First-principles data

1. CaAg2Ga5 [Immm]: DFT-r2SCAN interband ε2 (3 eV) 12, interband ε2 (5 eV) 4.0
2. Ca2Rh5ZnAs2 [P4/mbm]: DFT-r2SCAN interband ε2 (0.5 eV) 64, interband ε2 (0.75 eV) 44, interband ε2 (1 eV) 34, interband ε2 (1.25 eV) 27, interband ε2 (1.5 eV) 20, interband ε2 (2 eV) 19
3. CuAlOSe [P4/nmm]: DFT-r2SCAN interband ε2 (3 eV) 9.7, interband ε2 (5 eV) 6.3
4. AlPt$_{5}$Ge [No. 123]: DFT-r2SCAN interband ε2 (3 eV) 15, interband ε2 (5 eV) 6.5
5. Mn$_{2}$Cr [No. 164]: DFT-r2SCAN interband ε2 (0.5 eV) 105, interband ε2 (0.75 eV) 37, interband ε2 (1 eV) 20, interband ε2 (1.25 eV) 11, interband ε2 (1.5 eV) 7.9, interband ε2 (2 eV) 5.2
6. ZnTa$_{3}$C$_{2}$ [No. 194]: DFT-r2SCAN interband ε2 (3 eV) 16, interband ε2 (5 eV) 7.4
7. La4SiSbS2 [P2/m]: r²SCAN+rVV10 interband ε2 (0.5 eV) 2.0, interband ε2 (0.75 eV) 2.5, interband ε2 (1 eV) 5.7, interband ε2 (1.25 eV) 8.3, interband ε2 (1.5 eV) 9.1, interband ε2 (2 eV) 6.3
8. Zn$_{6}$ZrMg$_{2}$ [No. 191]: DFT-r2SCAN interband ε2 (3 eV) 17, interband ε2 (5 eV) 5.2
9. CuTa$_{5}$ [No. 12]: DFT-r2SCAN interband ε2 (3 eV) 16, interband ε2 (5 eV) 14
10. Al$_{2}$Ga$_{2}$Mg$_{7}$ [No. 2]: DFT-r2SCAN interband ε2 (0.5 eV) 96, interband ε2 (0.75 eV) 73, interband ε2 (1 eV) 62, interband ε2 (1.25 eV) 55, interband ε2 (1.5 eV) 51, interband ε2 (2 eV) 30
11. Ga$_{3}$YCa [No. 63]: DFT-r2SCAN interband ε2 (3 eV) 10, interband ε2 (5 eV) 8.3
12. ZnPt$_{2}$ScBa [No. 119]: DFT-r2SCAN interband ε2 (3 eV) 13, interband ε2 (5 eV) 7.8
13. Al$_{7}$Ga$_{4}$Mg$_{3}$ [No. 12]: DFT-r2SCAN interband ε2 (0.5 eV) 109, interband ε2 (0.75 eV) 100, interband ε2 (1 eV) 81, interband ε2 (1.25 eV) 64, interband ε2 (1.5 eV) 54, interband ε2 (2 eV) 38
14. RhCrHf$_{2}$ [No. 123]: DFT-r2SCAN interband ε2 (0.5 eV) 59, interband ε2 (0.75 eV) 53, interband ε2 (1 eV) 43, interband ε2 (1.25 eV) 31, interband ε2 (1.5 eV) 25, interband ε2 (2 eV) 17
15. NiNpSi$_{3}$ [No. 107]: DFT-r2SCAN interband ε2 (3 eV) 20, interband ε2 (5 eV) 12
16. Ir$_{2}$Lu$_{5}$ [No. 15]: DFT-r2SCAN interband ε2 (3 eV) 13, interband ε2 (5 eV) 8.2
17. IrNiMgSc [No. 216]: DFT-r2SCAN interband ε2 (3 eV) 8.6, interband ε2 (5 eV) 11
18. Ag$_{2}$TeO$_{4}$ [No. 55]: DFT-r2SCAN interband ε2 (3 eV) 1.4, interband ε2 (5 eV) 2.4
19. Zn$_{2}$Rh$_{7}$Y$_{3}$ [No. 166]: DFT-r2SCAN interband ε2 (3 eV) 14, interband ε2 (5 eV) 6.6
20. Ga$_{5}$RuMg$_{4}$ [No. 107]: DFT-r2SCAN interband ε2 (0.5 eV) 28, interband ε2 (0.75 eV) 34, interband ε2 (1 eV) 43, interband ε2 (1.25 eV) 54, interband ε2 (1.5 eV) 49, interband ε2 (2 eV) 31
21. RuNbB [No. 51]: DFT-r2SCAN interband ε2 (0.5 eV) 43, interband ε2 (0.75 eV) 27, interband ε2 (1 eV) 23, interband ε2 (1.25 eV) 26, interband ε2 (1.5 eV) 30, interband ε2 (2 eV) 34
22. CuHf$_{4}$N$_{2}$ [No. 63]: DFT-r2SCAN interband ε2 (3 eV) 12, interband ε2 (5 eV) 7.1
23. SnAg$_{4}$Ba [No. 216]: DFT-r2SCAN interband ε2 (0.5 eV) 23, interband ε2 (0.75 eV) 44, interband ε2 (1 eV) 61, interband ε2 (1.25 eV) 34, interband ε2 (1.5 eV) 45, interband ε2 (2 eV) 36
24. Ni$_{2}$CaSiP [No. 107]: DFT-r2SCAN interband ε2 (0.5 eV) 53, interband ε2 (0.75 eV) 38, interband ε2 (1 eV) 20, interband ε2 (1.25 eV) 16, interband ε2 (1.5 eV) 13, interband ε2 (2 eV) 7.7